DFT results

- w-AlN, pair made of C substituting for N and H in an interstitial position, charge -1, spin 1/2, about Cs symmetry, nucleus: Al with 1 H at 1.80 Å, 3 N at 1.92 Å and 1 C at 1.96 Å, 1.8 Å from the atom with the most spin: r2SCAN on HSE06 geometries (remark: this charge is never the stable one; the isotropic part lacks core polarization) isotropic component of the aluminum-27 hyperfine interaction 13.2 MHz, axial hyperfine coupling constant b of ²⁷Al with A∥ = a + 2b 2.88 MHz
- α-Al2O3 (R-3c, no. 167), Fe substituting for Al, charge -1, spin 2, about C1 symmetry, nucleus: Al with 6 O at 1.86 to 1.99 Å, 3.44 Å from the atom with the most spin: DD-PBE0 on HSE06 geometries (remark: the isotropic part lacks core polarization) isotropic component of the aluminum-27 hyperfine interaction 1.51 MHz, axial hyperfine coupling constant b of ²⁷Al with A∥ = a + 2b 0.55 MHz
- quartz (SiO2) (P3221, no. 154), pair made of Al substituting for Si and an O vacancy, charge 0, spin 1/2, about C1 symmetry, nucleus: Al with 3 O at 1.67 to 1.69 Å, part of the defect, 3.09 Å from the atom with the most spin: DD-PBE0 on HSE06 geometries (remark: this charge is never the stable one; the isotropic part lacks core polarization) isotropic component of the aluminum-27 hyperfine interaction 51.1 MHz, axial hyperfine coupling constant b of ²⁷Al with A∥ = a + 2b 7.57 MHz